DFT results

Formula; Symmetry; Case; Method; Remark; Result
In2SbAs; P-4m2; temperature: 300; HSE06; without scattering by electrons; "lattice thermal conductivity in its best direction at 300 K by the Boltzmann equation in HSE06 14.88 W/(m K); mean lattice thermal conductivity with one isotope of each element at 300 K by the Boltzmann equation in HSE06 14.44 W/(m K); lattice thermal conductivity along a at 300 K by the Boltzmann equation in HSE06 14.88 W/(m K); lattice thermal conductivity along b at 300 K by the Boltzmann equation in HSE06 14.88 W/(m K); lattice thermal conductivity along c at 300 K by the Boltzmann equation in HSE06 13.42 W/(m K)"
tetragonal AlCd2AgS4; I-42m; -; HSE06; -; lattice thermal conductivity in its best direction at 300 K by the Boltzmann equation in HSE06 2.89 W/(m K)
monoclinic In2Zn3Te6; C2; temperature: 300; HSE06; -; "lattice thermal conductivity in its best direction at 300 K by the Boltzmann equation in HSE06 3.98 W/(m K); mean lattice thermal conductivity with one isotope of each element at 300 K by the Boltzmann equation in HSE06 3.85 W/(m K); share of the heat-carrying phonons' scattering that is by four-phonon collisions at 300 K by the Boltzmann equation in HSE06 10.2 %; free path beyond which half of the heat is carried at 300 K by the Boltzmann equation in HSE06 100.0 nm; lattice thermal conductivity along a at 300 K by the Boltzmann equation in HSE06 3.86 W/(m K); lattice thermal conductivity along b at 300 K by the Boltzmann equation in HSE06 3.71 W/(m K)"
In3GaP4; I-42m; temperature: 300; HSE06; -; "lattice thermal conductivity in its best direction at 300 K by the Boltzmann equation in HSE06 46.63 W/(m K); mean lattice thermal conductivity with one isotope of each element at 300 K by the Boltzmann equation in HSE06 46.75 W/(m K); share of the heat-carrying phonons' scattering that is by four-phonon collisions at 300 K by the Boltzmann equation in HSE06 22.0 %; free path beyond which half of the heat is carried at 300 K by the Boltzmann equation in HSE06 538.1 nm; lattice thermal conductivity along a at 300 K by the Boltzmann equation in HSE06 46.63 W/(m K); lattice thermal conductivity along b at 300 K by the Boltzmann equation in HSE06 46.63 W/(m K)"